Ti8Fe3Ni [P422] / PET-OMat-S (machine-learned potential) / lowest zone-center optical phonon frequency (negative if imaginary) 101.7 cm^-1
MgZn₂Te₃ [C222₁] / r2SCAN (remark: without LO-TO splitting) / highest phonon wavenumber at q = 0 (without LO–TO splitting) 268 cm^-1
In₄SbPBi₂ [I-4], (001) plane strained biaxially by +3% / vdW-DF3-opt2 / theoretical Eg 0.0 eV
ZnS [P3m1], +2% biaxial strain in the (10-10) plane, other dimensions held / DD-r2SCANH / theoretical Eg 3.7 eV; vs observed: unstrained ZnS (zincblende, F-43m): band gap = 3.7 eV (300 K)